AlInPSb(11$\bar{2}$0) in #160, 4.2 Å thick film by DFT-LDA => theoretical direct gap E$_g$,dir 1.680 eV
Hf5Ru4Co in P4/mmm, (110) surface, 6.8 Å film by HSE => theoretical bandgap energy 0.00 eV
intermetallic TaIrCo in #194 by N12 => cell volume per atom 13.6 Å3/atom
InGaTe$_2$ (indium gallium telluride), free-standing 2D crystal by r²SCAN => cell parameter a 4.209 Å, height difference Δz between the highest and lowest atoms 5.264 Å
Ta$_5$Nb$_2$MoC$_8$ (tantalum niobium molybdenum carbide) in #12, Zr$_\text{Nb}$ center, 1 in every 4 substituted by r²SCAN => cell parameter a 10.95 Å, length of lattice vector b 6.319 Å, unit-cell parameter c 6.321 Å, mean dopant-site bond length (CN = 6) 2.281 Å, atomic volume change ΔΩ/Ω$_0$ 0.838 %
Zn$_2$InAl$_3$O$_8$ (zinc indium aluminum oxide) in #166, neutral Al$_\text{Zn}$ center, 28-atom supercell, elemental reference states by MS-B86bl (remark: doubtful: it includes the strain energy of another functional's geometry) => E$_{form}$ -0.97 eV
YNi2Sb2 in P4/nmm, (100) surface, 4.4 Å film by r²SCAN+rVV10 => workfunction 4.40 eV
CuSnSb (copper tin antimonide) in #156, (11$\bar{2}$0)-oriented surface, 4.0 Å thick film by HSE => workfunction 5.00 eV